Calculated properties

Formula & Symmetry & Functional & Magnetic moment per atom [Bohr magnetons per atom] \\
\hline
Ga$_{3}$La$_{3}$Mo$_{2}$O$_{12}$ & Ia$\bar{3}$d & DFT-r2SCAN & 0.0 \\
perovskite HgO$_{3}$Ti & R$\bar{3}$c & DFT-r2SCAN & 0.0 \\